Compound & Theory & Energy from the start [eV] \\
\hline
MoS2: monolayer MoS2 with 3 H added and 1 S removed, structure 3c6964 & PBEsol & -0.60 \\
Si: the Si(001) surface with 1 Cl, 2 F and 1 H added, structure b639f7 & r2SCAN & -3.31 \\